Simulation summary

formula & symmetry & case & theory & calculated bandgap energy [eV] \\
\hline
magnesium boride MgB & R-3m, no. 166 & (11-20) surface plane, 7.8 Å thick film & DFT-HSE06 & 0.00 \\
NbNi8 intermetallic & - & film, in (100) orientation,, parent-cubic {110} orientation, thickness of about 11 Å, with replacement of the outermost nickel by copper & DFT-PBEsol & 0.00 \\
sodium lanthanum chloride Na3LaCl6 & R-3, no. 148 & (11-20) surface plane, 7.0 Å thick film & HISS & 6.87 \\
TiIrZn2 intermetallic & F-43m, no. 216 & (110) surface plane, 8.6 Å thick film & DFT-HSE06 & 0.00 \\
LuAlSi & Cmcm & - & N12 & 0.00 \\
TiNbCo16 intermetallic & C2/m, no. 12 & - & DFT-PBEsol & 0.00 \\
IrCu3 intermetallic & P4/nmm, no. 129 & (100) surface plane, 4.0 Å thick film & SG4 & 0.00 \\
Ga2S2Te & C2/m, no. 12 & - & HSE06+D3(BJ) & 0.00 \\
La3Rh2In3 & C2/m & (010) surface, 7.2 Å film & HSEsol & 0.00 \\
Hf2Zr3Ti5Zn10 intermetallic & I4mm, no. 107 & - & DFT-PBEsol & 0.00 \\
cobalt chloride CoCl3 & C2/m, no. 12 & - & r²SCAN+rVV10 & 1.59 \\
Al3GaS4I4 & Cm, no. 8 & - & rev-vdW-DF2 & 1.20 \\